{"compound": "isolated Ar⁰–Ga⁰ atom pair", "system": "lowest electronic state found", "method": "scalar-relativistic r2SCAN", "HOMO energy at 0.2 Å [eV]": -4.08, "HOMO energy at 0.25 Å [eV]": -4.43, "HOMO energy at 0.3 Å [eV]": -4.41, "HOMO energy at 0.35 Å [eV]": -4.97, "HOMO energy at 0.4 Å [eV]": -4.19, "HOMO energy at 0.45 Å [eV]": -3.18}
{"compound": "an isolated pair of neutral Cd and Cs atoms", "system": "lowest electronic state found", "method": "scalar-relativistic r2SCAN", "HOMO energy at 3.75 Å [eV]": -2.29}
{"compound": "isolated Be⁰–Hg⁰ atom pair", "system": "lowest electronic state found", "method": "scalar-relativistic r2SCAN", "HOMO energy at 0.45 Å [eV]": -5.29, "HOMO energy at 0.5 Å [eV]": -5.28, "HOMO energy at 0.6 Å [eV]": -5.31, "HOMO energy at 0.7 Å [eV]": -5.23, "HOMO energy at 0.8 Å [eV]": -4.40, "HOMO energy at 0.9 Å [eV]": -4.16}
{"compound": "isolated Fe⁰–Ir⁰ atom pair", "system": "lowest electronic state found", "method": "scalar-relativistic r2SCAN", "HOMO energy at 1.3 Å [eV]": -3.83, "HOMO energy at 1.4 Å [eV]": -3.92, "HOMO energy at 1.5 Å [eV]": -4.49, "HOMO energy at 1.6 Å [eV]": -4.55, "HOMO energy at 1.8 Å [eV]": -4.72, "HOMO energy at 2 Å [eV]": -4.29}
{"compound": "isolated Ti⁰–Pd⁰ atom pair", "system": "lowest electronic state found", "method": "scalar-relativistic r2SCAN", "HOMO energy at 2 Å [eV]": -3.47}
{"compound": "isolated Ga⁰–Cs⁰ atom pair", "system": "lowest electronic state found", "method": "scalar-relativistic r2SCAN", "HOMO energy at 0.7 Å [eV]": -3.10, "HOMO energy at 0.8 Å [eV]": -3.17, "HOMO energy at 0.9 Å [eV]": -3.20, "HOMO energy at 1 Å [eV]": -3.30, "HOMO energy at 1.1 Å [eV]": -3.39, "HOMO energy at 1.2 Å [eV]": -3.44}
{"compound": "an isolated pair of neutral Ne and Ta atoms", "system": "lowest electronic state found", "method": "scalar-relativistic r2SCAN", "HOMO energy at 1.2 Å [eV]": -2.68, "HOMO energy at 1.3 Å [eV]": -2.72, "HOMO energy at 1.4 Å [eV]": -3.05, "HOMO energy at 1.5 Å [eV]": -3.41, "HOMO energy at 1.6 Å [eV]": -3.66, "HOMO energy at 1.8 Å [eV]": -3.99}
{"compound": "isolated Ne⁰–Os⁰ atom pair", "system": "lowest electronic state found", "method": "scalar-relativistic r2SCAN", "HOMO energy at 0.25 Å [eV]": -5.92, "HOMO energy at 0.3 Å [eV]": -5.31, "HOMO energy at 0.35 Å [eV]": -5.30, "HOMO energy at 0.4 Å [eV]": -5.11, "HOMO energy at 0.45 Å [eV]": -4.90, "HOMO energy at 0.5 Å [eV]": -4.52}
{"compound": "isolated Zn⁰–Sb⁰ atom pair", "system": "lowest electronic state found", "method": "scalar-relativistic r2SCAN", "HOMO energy at 1.3 Å [eV]": -5.88, "HOMO energy at 1.4 Å [eV]": -5.64, "HOMO energy at 1.5 Å [eV]": -5.44, "HOMO energy at 1.6 Å [eV]": -5.27, "HOMO energy at 1.8 Å [eV]": -4.98, "HOMO energy at 2 Å [eV]": -4.74}
{"compound": "isolated Mn⁰–Ir⁰ atom pair", "system": "lowest electronic state found", "method": "scalar-relativistic r2SCAN", "HOMO energy at 1.3 Å [eV]": -3.72, "HOMO energy at 1.4 Å [eV]": -3.83, "HOMO energy at 1.5 Å [eV]": -3.93, "HOMO energy at 1.6 Å [eV]": -4.28, "HOMO energy at 1.8 Å [eV]": -4.05, "HOMO energy at 2 Å [eV]": -4.81}
{"compound": "an isolated pair of neutral N and Os atoms", "system": "lowest electronic state found", "method": "scalar-relativistic r2SCAN", "HOMO energy at 0.5 Å [eV]": -3.13, "HOMO energy at 0.6 Å [eV]": -2.72, "HOMO energy at 0.7 Å [eV]": -3.68, "HOMO energy at 0.8 Å [eV]": -3.90, "HOMO energy at 0.9 Å [eV]": -4.20, "HOMO energy at 1 Å [eV]": -4.55}
{"compound": "isolated He⁰–Tc⁰ atom pair", "system": "lowest electronic state found", "method": "scalar-relativistic r2SCAN", "HOMO energy at 0.07 Å [eV]": -3.03, "HOMO energy at 0.1 Å [eV]": -4.50, "HOMO energy at 0.125 Å [eV]": -4.51, "HOMO energy at 0.15 Å [eV]": -4.53, "HOMO energy at 0.2 Å [eV]": -4.58, "HOMO energy at 0.25 Å [eV]": -4.60}